Simulation summary

## α-quartz SiO₂(0001) with a geminal silanol density of 9.7 nm⁻², C atom (in C12H33HfN4; bonded to 2 H, N and C; C-N 1.45 Å, C-C 1.53 Å; one of 3 alike) of reacted Hf(NEtMe)4 (turned into C12H33HfN4 (with H from the slab, on O)), coverage 0.70 per nm²
r2SCAN ΔSCF on r2SCAN+rVV10 geometries results
remark: not checked against measurements; other products may be lower
core-level C 1s binding-energy shift (relative to C bonded to 2 H, N and C in gaseous Hf(NEtMe)4): -0.19 eV
initial-state part of the C 1s shift (relative to C bonded to 2 H, N and C in gaseous Hf(NEtMe)4): 0.42 eV
final-state (screening) part of the C 1s shift (relative to C bonded to 2 H, N and C in gaseous Hf(NEtMe)4): -0.61 eV

## bare Ru(0001), C atom (in C8H20N2Si; bonded to 3 H and C; C-C 1.53 Å; one of 3 alike) of reacted SiH2(NHtBu)2 (split into C8H21N2Si (on Ru) and H (on Ru)), coverage 0.63 per nm²
PBEsol ΔSCF on r2SCAN+rVV10 geometries results
remark: not checked against measurements; other products may be lower; a charge-transfer final state, so the main line may lie higher
core-level C 1s binding-energy shift (relative to C bonded to 3 H and C in gaseous SiH2(NHtBu)2, after adding the adsorbate-free surface's work function): -0.31 eV

## clean (0001)-oriented α-Al₂O₃ surface, C atom (in C2F3O2; bonded to 2 O and C) of reacted CF3COOH (split into C2F3O2 (on Al) and H (on O)), coverage 0.73 per nm²
PBEsol ΔSCF on r2SCAN+rVV10 geometries results
remark: not checked against measurements; other products may be lower; less sure, as electrons probably drifted into a level that the hole pulls down
core-level C 1s binding-energy shift (relative to C bonded to 2 O and C in gaseous CF3COOH): -2.05 eV

## hydroxylated monoclinic HfO2(-111), with 2.3 terminal OH and 2.3 bridging OH per nm², C atom (in CH3; bonded to 3 H, and to O of the surface) of reacted CH2 (turned into CH3 (with H from the slab, on O)), coverage 0.76 per nm²
HSE06 ΔSCF on r2SCAN+rVV10 geometries results
remark: not checked against measurements; other products may be lower
core-level C 1s binding-energy shift (relative to C bonded to 4 H in gaseous CH4): 0.15 eV

## H:Si₀.₅Ge₀.₅(100)-(2×1) with both atoms of every dimer singly H-terminated, C atom (in C2H5O; bonded to 3 H and C) of reacted MeCHO (turned into C2H5O (with H from the slab, on Si)), coverage 0.82 per nm²
HSE06 ΔSCF on r2SCAN+rVV10 geometries results
remark: not checked against measurements; one random arrangement of the alloy; other products may be lower
core-level C 1s binding-energy shift (relative to C bonded to 3 H and C in gaseous MeCHO): -1.87 eV

## Ir(111), with a quarter layer of O in fcc hollows (2×2), C atom (bonded to 3 C and Ir) of intact adsorbed (1,3-cyclohexadiene)(methylcyclopentadienyl)iridium, coverage 0.98 per nm²
r2SCAN ΔSCF on r2SCAN+rVV10 geometries results
remark: not checked against measurements
core-level C 1s binding-energy shift (relative to C bonded to 3 C and Ir in gaseous Ir(MeCp)(chd), after adding the adsorbate-free surface's work function): 0.63 eV
initial-state part of the C 1s shift (relative to C bonded to 3 C and Ir in gaseous Ir(MeCp)(chd), after adding the adsorbate-free surface's work function): 2.29 eV
final-state (screening) part of the C 1s shift (relative to C bonded to 3 C and Ir in gaseous Ir(MeCp)(chd), after adding the adsorbate-free surface's work function): -1.66 eV

## O(2×1)/Mo(110) with threefold-hollow adsorption at θ_O = 0.5, C atom (bonded to H, 2 C and Hf; one of 5 alike) of intact adsorbed HfCp(NMe2)3, coverage 0.89 per nm²
RPBE ΔSCF on r2SCAN+rVV10 geometries results
remark: not checked against measurements; at best metastable, as a reacted form is lower; the hole is probably overscreened in this small cell; a charge-transfer final state, so the main line may lie higher
core-level C 1s binding-energy shift (relative to C bonded to H, 2 C and Hf in gaseous HfCp(NMe2)3, after adding the adsorbate-free surface's work function): 0.07 eV

## Si(100)-(2×1), with one Cl on each dimer atom, C atom (in C3H6O2; bonded to 2 H and 2 C) of reacted EtCOOH (inserted into a surface Si-Si bond), coverage 0.85 per nm²
PBEsol ΔSCF on r2SCAN+rVV10 geometries results
remark: not checked against measurements; other products may be lower
core-level C 1s binding-energy shift (relative to C bonded to 2 H and 2 C in gaseous EtCOOH): -1.27 eV

## clean C54-TiSi₂(001), C atom (in C6H7; bonded to 3 H and C) of reacted Pt(MeCp)Me3 (split into C3H9Pt (on Si and Ti) and C6H7 (on Ti)), coverage 0.64 per nm²
RPBE ΔSCF on r2SCAN+rVV10 geometries results
remark: not checked against measurements; the thin slab distorts; the surface is metastable, as it has a lower form; other products may be lower
core-level C 1s binding-energy shift (relative to C bonded to 3 H and C in gaseous Pt(MeCp)Me3, after adding the adsorbate-free surface's work function): -1.83 eV

## clean amorphous InGaZnO₄, C atom (in C2H5O; bonded to 2 H, O and C) of reacted Si(OEt)4 (split into C6H15O3Si (on O and Zn) and C2H5O (on Zn)), coverage 0.86 per nm²
HSE06 ΔSCF on r2SCAN+rVV10 geometries results
remark: not checked against measurements; one small patch, and a learned potential made the glass; other products may be lower
core-level C 1s binding-energy shift (relative to C bonded to 2 H, O and C in gaseous Si(OEt)4): -0.11 eV

## β-Si3N4(0001) with 6.0 NH2 and 6.0 NH per nm², C atom (in C7H13N2Zr; bonded to H, 2 C and Zr; one of 5 alike) of the adsorbed product of the step N-Zr(C5H5)(NMe2)2* + NH3 → N-Zr(C5H5)(NH2)(NMe2)* + HNMe2 (earlier: ZrCp(NMe2)3 binds at N-H and loses NMe2 as HNMe2), coverage 0.67 per nm²
r2SCAN ΔSCF on r2SCAN+rVV10 geometries results
remark: not checked against measurements; the product may have lower forms
core-level C 1s binding-energy shift (relative to C bonded to H, 2 C and Zr in gaseous ZrCp(NMe2)3): -0.94 eV
initial-state part of the C 1s shift (relative to C bonded to H, 2 C and Zr in gaseous ZrCp(NMe2)3): -0.23 eV
final-state (screening) part of the C 1s shift (relative to C bonded to H, 2 C and Zr in gaseous ZrCp(NMe2)3): -0.71 eV

## hydroxyl-covered monoclinic ZrO₂(1̄11) with a bridging OH density of 4.5 × 10¹⁴ cm⁻², C atom (in C11H24HfN3; bonded to 3 H and N; one of 6 alike) of reacted HfCp(NMe2)3 (turned into C11H24HfN3 (with H from the slab, on O)), coverage 0.75 per nm²
HSE06 ΔSCF on r2SCAN+rVV10 geometries results
remark: not checked against measurements; other products may be lower
core-level C 1s binding-energy shift (relative to C bonded to 3 H and N in gaseous HfCp(NMe2)3): -0.57 eV